binary-encounter-Bethe (BEB) theory on Hartree-Fock orbitals with an ωB97M-V threshold run on gaseous AlMe(NMe2)2, name: bis(dimethylamido)(methyl)aluminium (remark: not checked against measurements) finished: Maxwellian electron-impact ionization rate coefficient at T_e = 2 eV = 7.1e-16 m³/s, Maxwellian electron-impact ionization rate coefficient at T_e = 3 eV = 4.8e-15 m³/s, Maxwellian electron-impact ionization rate coefficient at T_e = 5 eV = 2.9e-14 m³/s, Maxwellian electron-impact ionization rate coefficient at T_e = 10 eV = 1.5e-13 m³/s